Calculated properties

PtAu$_{2}$Sn$_{3}$ (R$\bar{3}$c), $\mathrm{In_{Sn}}$ center, 1/12 substitution; PBEsol; ΔE$_{sub}$: 0.0 eV